N12 run on Pd2Co3NiSn8 [P1] (remark: doubtful: it includes the strain energy of another functional's geometry) finished: enthalpy of mixing ΔH_mix from the C2/m end members PdNi2Sn4 and PdCo2Sn4 = -1.213 meV per atom